Calculated properties

r²SCAN predicts that B2 AlCo has a density of states within about 0.2 eV of the Fermi level of 0.351 states/eV per atom and a mean Fermi velocity of 3.271 10⁵ m/s.
GGA-PBEsol predicts that ScY (P-6m2) ((0001) plane strained biaxially by +2.4%, remaining dimensions unchanged) has a density of states within about 0.2 eV of the Fermi level of 1.970 states/eV per atom, a mean Fermi velocity of 2.418 10⁵ m/s, an energy relative to the unstrained cell of 10.26 meV/atom and a mean in-plane stress, positive in tension of 2.624 GPa.